DFT (r2SCAN) predicts that the (010) face of Nd2AuP2O (C2/m) (terminated by Nd2AuP2O over Nd2AuP2O) has a tensile surface stress averaged over directions of 0.5 N/m.
r2SCAN+U predicts that the (0001) face of 6H-perovskite Ba3CoSb2O9 (terminated by half a plane of Co over BaO3, from the bulk band edges) has an ionization potential of 4.9 eV.
r2SCAN with HSE06 band edges gives an O vacancy (VO) in rhombohedral perovskite lanthanum gallate a zero phonon line (hole capture at charge +1) of 3.38 eV, a relaxation energy (hole capture at charge +1) of 1.07 eV, a mean phonon energy (hole capture at charge +1) of 47 meV, a lower bound on the Huang Rhys factor (hole capture at charge +1) of 22.5, a classical barrier to nonradiative capture (hole capture at charge +1) of 1.25 eV and an emission peak if radiative (hole capture at charge +1) of 2.31 eV.
DFT (r2SCAN) gives the (010) surface of Cu3POSe3 (Cm) (ending in CuPOSe over Cu, from the bulk band edges) an electron affinity of 4.7 eV.
hybrid DFT (HSE06) predicts that V on Na's site in RbNaS (P4/nmm) (remark: further charges may be stable) has a transition level above valence band (+2/+1) of 1.59 eV, a transition level below conduction band (+2/+1) of 1.88 eV, a transition level above valence band (+1/0) of 3.23 eV and a transition level below conduction band (+1/0) of 0.24 eV.
r2SCAN with HSE06 band edges predicts that Zr on Bi's site in epsilon-Bi2O3 (Pccn) has a transition level above valence band (+1/0) of 3.26 eV and a transition level below conduction band (+1/0) of 0.01 eV.
DFT (r2SCAN) predicts that the (100) surface of W3Fe3N (Fd-3m) (ending in half a plane of Fe2N2 over 2 Fe) has a moment within spheres of topmost atoms (Fe) of 3.02 μB.
hybrid DFT (HSE06) gives the (010) face of LiGaSiO4 (Pna21) (terminated by Li (out of LiGa) over O, SiO2, O, Ga (out of LiGa) and LiGa, from the bulk band edges) an ionization potential of 8.6 eV.
hybrid DFT (HSE06) gives Sb on Te's site in InTe (R3m) (site 3a at 0 0 0.49) a transition level above valence band (0/-1) of 0.03 eV and a transition level below conduction band (0/-1) of 0.99 eV.
DFT (r2SCAN) gives a C vacancy paired with Si on the C site (VC–SiC) in 4H-silicon carbide (remark: Si_C–v_C(-2) can rearrange into a lower defect; Si_C–v_C can rearrange into a lower defect) a transition level above valence band (-1/-2) of 2.68 eV.
r2SCAN+rVV10 gives a small hole polaron in Tc3Se4I (P21/c) (remark: no self-trapped carrier was found) a trapping energy of 0.00 eV.
r2SCAN+rVV10 with HSE06 band edges gives an interstitial Cr atom (Cr_i) in ZB indium arsenide (in the growth limit that most favours this defect) (remark: further charges may be stable) a formation energy with Fermi level at valence band top (charge +3) of 1.21 eV, a formation energy with Fermi level at valence band top (charge +2) of 0.73 eV and a formation energy with Fermi level at valence band top (charge +1) of 0.83 eV.
DFT (r2SCAN) gives the (101) face of EuPd2Si2 (I4/mmm) (terminated by Pd over Si) a work function of 4.9 eV.
r2SCAN+U gives double perovskite La2NiIrO6 an energy above hull of 0.0 meV/atom, a density of 8.34 g/cm³ and a formation energy with spin-orbit coupling of -2.503 eV/atom.
r2SCAN+rVV10 gives the (011) face of Cs(NH3)OH (P21/c) (terminated by H over 2 H (out of 3 H), H (out of 3 H) and NO, from the bulk band edges) an ionization potential of 4.5 eV.
hybrid DFT (HSE06) predicts that Hf substituting for Y (HfY) in YOF (yttrium oxyfluoride) (P21/c) has a transition level above valence band (+1/0) of 5.78 eV, a transition level below conduction band (+1/0) of 0.87 eV, a transition level above valence band (0/-1) of 5.99 eV and a transition level below conduction band (0/-1) of 0.67 eV.
r2SCAN with HSE06 band edges gives interstitial H in Ca9CdO10 (C2/m) a zero phonon line (hole capture at charge -1) of 3.42 eV, a relaxation energy (hole capture at charge -1) of 1.92 eV, an emission peak if radiative (hole capture at charge -1) of 1.50 eV and an emission width at 300 K (hole capture at charge -1) of 0.80 eV.
hybrid DFT (HSE06) predicts that the (20-1) face of Cu2CdGeTeSe3 (Cm) (terminated by CdSe2 over Ge, from the bulk band edges) has an ionization potential of 5.6 eV.
r2SCAN+rVV10 with HSE06 band edges gives F on Se's site in zinc-blende MgSe (F-43m) (in the growth that favours it most) a formation energy with Fermi level at valence band top (charge +1) of -0.82 eV.
r2SCAN+rVV10 predicts that RbTl2NbO4 (Pmn21) has a calculated layer band gap of 3.64 eV and a calculated layer band gap with spin-orbit coupling of 3.49 eV.
hybrid DFT (HSE06) predicts that a random solid solution of Zn2V1.5P0.5O7 (C2/m) has a calculated band gap of 3.8 eV.
hybrid DFT (HSE06) gives Sn on the Sr site (SnSr) in SrSn(PO4)2 (C2/c) (remark: further charges may be stable) a transition level above valence band (+2/0) of 1.41 eV and a transition level below conduction band (+2/0) of 4.41 eV.
DFT (r2SCAN) predicts that Cd3BeO4 (Pmn21) has a nearest neighbours (Be–O) of 1.64 Å and a nearest neighbours (Cd–O) of 2.17 Å.
r2SCAN+rVV10 predicts that Ce2NI3 (C2/m) has a calculated layer band gap of 0.24 eV and a calculated layer band gap with spin-orbit coupling of 0.22 eV.